Computed values

Crystal & System & Functional & Remark & Tilt angle of the tails relative to the surface normal [°] \\
\hline
adsorbate-free Ni(111) surface & ordered monolayer of the phosphonic acid C12H27O3P (R-PO(OH)2 → RPO3H* + ½ H2, R = dodecyl), 4.81 molecules per nm², 1 per cell & rev-vdW-DF2 & this kind of calculation missed its lab check; such tilts were far too large & 20 \\